Relaxed structures from a DFT study of the etch step (*O)2SiF2 + HF(g) + HF(g) → (*O)SiF3 + *OH + HF(g) (HF breaking the Si-O back bond, with a second HF as the proton's relay; once the site has reacted with 1 HF) on amorphous SiO2 with 1.4 free OH per nm²

They can include metastable forms, forms that only their symmetry keeps from distorting, and reference structures, such as a clean host or a free molecule. Many lattices were held, and may come from another functional. Learned potentials proposed many of the starting structures, and made any amorphous part.

A slab (3 F, 9 H, 57 O and 29 Si atoms), relaxed in r2SCAN+rVV10 with the first 34 atoms held:
98
Lattice="12.0481 0 0 -0.1842 12.0409 0 0 0 25" pbc="T T F"
H 6.495 8.504 6
H 1.397 2.37 6.221
H 5.891 4.253 6.189
H 11.44 11.547 6.235
O 0.269 11.591 6.618
O 0.771 2.226 6.933
O 8.161 3.645 7.092
H 10.633 4.226 7.212
Si 6.606 3.958 7.436
Si 6.571 8.685 7.449
Si 0.771 0.764 7.654
O 7.192 10.182 7.744
H 2.94 4.14 7.884
Si 9.444 3.98 8.027
O 5.941 2.668 8.148
O 7.549 7.546 8.092
O 5.076 8.57 8.086
O 2.237 0.405 8.21
O 6.488 5.182 8.481
O 9.145 0.083 8.704
O 11.695 0.874 8.784
O 9.067 5.368 8.81
O 3.884 10.753 8.875
O 9.703 2.679 8.951
Si 7.654 6.183 8.968
Si 7.948 10.878 9.001
Si 3.326 0.06 9.347
Si 10.2 1.178 9.301
Si 4.285 9.267 9.312
O 8.806 9.659 9.647
O 2.968 8.441 9.835
O 6.863 11.426 10.101
O 5.329 9.28 10.562
O 2.308 11.819 10.685
Si 3.04 4.287 9.374
O 4.467 1.138 9.634
Si 5.361 2.459 9.62
O 3.08 5.878 9.56
O 4.418 3.696 10.027
O 1.817 3.635 10.228
O 6.694 2.324 10.524
O 7.349 6.406 10.544
Si 2.884 7.049 10.63
O 10.341 1.049 10.884
O 1.453 6.927 11.34
Si 9.118 9.457 11.264
O 9.071 3.194 11.615
O 11.731 3.173 11.655
Si 1.285 3.348 11.747
O 4.136 7.092 11.666
O 10.561 10.03 11.679
Si 7.041 11.525 11.703
Si 7.661 2.446 11.777
O 9.003 7.914 11.792
Si 10.428 2.298 11.93
Si 5.035 8.423 11.941
Si 7.662 6.988 12.019
O 7.967 10.274 12.076
Si 1.969 0.292 12.151
O 8.115 0.85 12.191
O 1.95 1.936 12.244
H 10.793 6.796 12.463
O 6.446 7.927 12.526
O 0.291 11.789 12.485
O 5.72 11.787 12.588
O 1.547 4.677 12.685
O 11.35 6.032 12.663
Si 0.91 6.205 12.694
O 4.217 9.388 12.912
O 6.81 3.013 12.988
Si 11.223 10.723 13.014
O 7.858 5.829 13.133
O 2.821 11.705 13.23
O 10.307 1.646 13.37
O -0.05 9.534 13.806
Si 9.085 0.596 13.927
O 1.346 7.215 13.903
Si 3.543 10.433 13.938
O 9.987 11.354 13.892
Si 5.95 11.987 14.247
O 7.543 11.661 14.402
Si 7.037 2.62 14.558
Si 1.075 8.673 14.624
Si 7.809 5.456 14.722
O 2.43 9.577 14.737
O 5.894 1.475 14.814
O 8.47 1.912 14.816
F 11.598 3.88 14.789
O 4.776 11.034 14.849
O 9.361 5.212 15.126
O 6.996 4.107 15.21
O 7.169 6.732 15.469
Si 10.646 4.593 15.805
O 0.593 8.419 16.139
H 6.776 6.62 16.336
H 0.191 7.571 16.347
F 11.487 5.761 16.461
F 10.286 3.59 16.952

A slab (3 F, 9 H, 57 O and 29 Si atoms), relaxed in r2SCAN+rVV10 with the first 34 atoms held:
98
Lattice="12.0481 0 0 -0.1842 12.0409 0 0 0 25" pbc="T T F"
H 6.495 8.504 6
H 1.397 2.37 6.221
H 5.891 4.253 6.189
H 11.44 11.547 6.235
O 0.269 11.591 6.618
O 0.771 2.226 6.933
O 8.161 3.645 7.092
H 10.633 4.226 7.212
Si 6.606 3.958 7.436
Si 6.571 8.685 7.449
Si 0.771 0.764 7.654
O 7.192 10.182 7.744
H 2.94 4.14 7.884
Si 9.444 3.98 8.027
O 5.941 2.668 8.148
O 7.549 7.546 8.092
O 5.076 8.57 8.086
O 2.237 0.405 8.21
O 6.488 5.182 8.481
O 9.145 0.083 8.704
O 11.695 0.874 8.784
O 9.067 5.368 8.81
O 3.884 10.753 8.875
O 9.703 2.679 8.951
Si 7.654 6.183 8.968
Si 7.948 10.878 9.001
Si 3.326 0.06 9.347
Si 10.2 1.178 9.301
Si 4.285 9.267 9.312
O 8.806 9.659 9.647
O 2.968 8.441 9.835
O 6.863 11.426 10.101
O 5.329 9.28 10.562
O 2.308 11.819 10.685
Si 3.033 4.282 9.372
O 4.468 1.141 9.635
Si 5.364 2.463 9.625
O 3.073 5.876 9.562
O 4.408 3.696 10.026
O 1.803 3.635 10.225
O 6.689 2.365 10.541
O 7.315 6.418 10.534
Si 2.86 7.048 10.622
O 10.395 1.073 10.882
O 1.421 6.882 11.335
Si 9.119 9.441 11.27
O 9.099 3.196 11.591
O 4.101 7.101 11.688
O 10.564 10.009 11.7
Si 7.063 11.534 11.7
Si 7.689 2.447 11.778
O 11.754 3.22 11.756
Si 1.321 3.345 11.759
O 8.96 7.907 11.784
Si 10.446 2.308 11.944
Si 5.008 8.453 11.943
Si 7.626 6.997 12.017
O 7.98 10.279 12.074
Si 1.979 0.284 12.155
O 8.133 0.854 12.151
O 1.967 1.927 12.238
O 6.405 7.946 12.53
O 0.303 11.78 12.484
O 5.74 11.78 12.589
O 1.682 4.664 12.693
Si 1.07 6.198 12.765
O 4.163 9.402 12.898
O 6.887 2.995 13.023
O 11.513 6.044 13.003
Si 11.248 10.701 13.021
O 7.705 5.835 13.145
H 4.813 5.843 13.167
O 2.833 11.723 13.245
O 10.315 1.635 13.373
O 0.027 9.528 13.794
O 5.162 5.306 13.887
O 1.587 7.266 13.882
O 10.042 11.344 13.933
Si 9.13 0.579 13.976
Si 3.564 10.461 13.959
Si 5.992 11.978 14.243
F 9.863 4.467 14.267
Si 6.684 5.479 14.413
Si 10.72 5.771 14.37
O 7.584 11.634 14.378
Si 7.093 2.604 14.6
Si 1.153 8.689 14.615
O 5.942 1.451 14.82
F 9.83 6.992 14.757
O 2.472 9.627 14.809
O 4.82 11.023 14.848
O 8.506 1.864 14.883
O 6.981 4.079 15.251
F 11.749 5.533 15.545
O 6.922 6.7 15.45
O 0.529 8.336 16.06
H 6.532 6.624 16.324
H 0.668 7.453 16.409
